First-principles data

GaAlN2 (Pmn21), temperature: 300 by Boltzmann equation in PET-MAD, on a structure that the potential relaxed and DFT didn't => average κ$_L$ at 300 K (MLIP, BTE) 100.76 W/m·K, highest principal lattice thermal conductivity at 300 K from the Peierls–Boltzmann equation with a machine-learned force field 126.25 W/m·K, smallest principal value of the MLIP-based BTE lattice thermal conductivity tensor at 300 K 83.32 W/m·K, ratio of maximum to minimum directional lattice thermal conductivity at 300 K from the Boltzmann transport equation with a machine learning interatomic potential 1.52, MLIP-BTE average κ$_{lat}$ at 300 K with no isotope scattering 107.21 W/m·K, mean ratio of phonon linewidth to phonon frequency at 300 K from the Boltzmann equation with MLIP force constants 0.30 %
Y$_2$Ni$_5$Cu$_5$ (Pmmm) by r2SCAN meta-GGA => ρ$_{ph}$(300 K) along the best-conducting direction (r2SCAN) 9.49 μΩ-cm
IrSbS (Pca21) by r2SCAN meta-GGA => shear modulus G 98 GPa, E-modulus 242 GPa
Fe$_{13}$Sn$_2$ (P-1), (0 2 3)-oriented surface by r2SCAN meta-GGA => surface energy γ 1.9 J m⁻²